Computed values

Sb diffusion along the Σ5 (310)[001] symmetric tilt grain boundary in fcc Rh / RPBE (remark: the same calculation in r2SCAN missed its lab check) / activation energy including any defect formation (along [1-30]): 1.57 eV
copper diffusion in bulk face-centered cubic iridium / PBEsol (remark: the same calculation in r2SCAN missed its lab check) / activation energy including any defect formation: 4.36 eV
Si self-diffusion in bulk diamond-cubic Si, charge state q = 0 / r2SCAN (remark: not checked against measurements; not relaxed in its magnetic state) / activation energy including any defect formation: 4.35 eV
Mg transport along the Σ7 symmetric tilt grain boundary of fcc Al (boundary plane (321), tilt axis [-111]) / RPBE (remark: the same calculation in r2SCAN missed its lab check) / activation energy including any defect formation (along [-111]): 1.09 eV / activation energy including any defect formation (along [1-45]): 1.09 eV
Zr diffusion along the coincident-site Mo(110)/TiN(111) heterointerface (Ti-terminated TiN), coincidence-site match of 14:13 surface cells, θ = 0.8°, TiN strain 0.2%, -2.7% / r2SCAN (remark: this method missed its lab check; an idealized interface) / activation energy including any defect formation (along [-111]): 4.28 eV / activation energy including any defect formation (along [1-12]): 4.28 eV / activation energy in the easiest direction minus the bulk's: -0.06 eV / activation energy in the easiest direction minus the bulk's, plus the segregation energy: 0.06 eV
N diffusion along the Σ3 (111)[1-10] symmetric tilt grain boundary in bcc Ta / RPBE (remark: the same calculation in r2SCAN missed its lab check) / activation energy including any defect formation (along [1-10]): 2.22 eV / activation energy including any defect formation (along [11-2]): 2.22 eV / activation energy in the easiest direction minus the bulk's: 0.83 eV / activation energy in the easiest direction minus the bulk's, plus the segregation energy: 0.22 eV
Si diffusion along the coincident-site Rh(111)/TaN(0001) heterointerface (N-terminated, WC-type TaN), coincidence-site match of 16:13 surface cells, θ = 13.9°, TaN strain 1.5%, 1.5% / RPBE (remark: the same calculation in r2SCAN missed its lab check; an idealized interface) / activation energy including any defect formation (along [-101]): 1.76 eV / activation energy including any defect formation (along [1-21]): 1.76 eV / activation energy in the easiest direction minus the bulk's: -0.86 eV / activation energy in the easiest direction minus the bulk's, plus the segregation energy: -1.16 eV
Ag diffusion in bulk Cu / r2SCAN+rVV10 (remark: the same calculation in r2SCAN missed its lab check) / activation energy including any defect formation: 1.92 eV
Ir diffusion along the coincidence interface of Rh(111) with Ti-terminated TiN(111), matched at 16:13 surface cells, rotated by 13.9°, TiN strained by -0.4% and -0.4% / RPBE (remark: the same calculation in r2SCAN missed its lab check; an idealized interface; metastable, as the host can rebuild around the defect) / activation energy including any defect formation (along [-101]): 3.18 eV / activation energy including any defect formation (along [1-21]): 3.18 eV / activation energy in the easiest direction minus the bulk's: -0.61 eV / activation energy in the easiest direction minus the bulk's, plus the segregation energy: -0.66 eV
grain-boundary diffusion of O in the bcc W Σ13 (431)[-111] symmetric tilt boundary / RPBE (remark: the same calculation in r2SCAN missed its lab check) / activation energy including any defect formation (along [-111]): 0.76 eV / activation energy including any defect formation (along [2-57]): 1.56 eV / activation energy in the easiest direction minus the bulk's: 0.55 eV / activation energy in the easiest direction minus the bulk's, plus the segregation energy: -2.23 eV
Si diffusion along the (11-24)[1-100] symmetric tilt grain boundary in hcp Ru / r2SCAN (remark: this method missed its lab check) / activation energy including any defect formation (along [1-100]): 2.69 eV / activation energy including any defect formation (along [22-4-3]): 2.22 eV / activation energy in the easiest direction minus the bulk's: -2.10 eV / activation energy in the easiest direction minus the bulk's, plus the segregation energy: -3.27 eV
Al diffusion along the coincident-site Mo(110)/TaN(0001) heterointerface (Ta-terminated, WC-type TaN), coincidence-site match of 15:14 surface cells, θ = 0.4°, TaN strain 1.4%, -0.7% / PBEsol (remark: the same calculation in r2SCAN missed its lab check; an idealized interface) / activation energy including any defect formation (along [-111]): 4.57 eV / activation energy including any defect formation (along [1-12]): 4.23 eV / activation energy in the easiest direction minus the bulk's: -0.04 eV / activation energy in the easiest direction minus the bulk's, plus the segregation energy: -0.18 eV